First-principles data

compound	symmetry	system	functional	heat of formation [eV/atom]
MoxW1−xB (x = 0.733)	Cmcm, #63	random alloy	DFT-r2SCAN	-0.48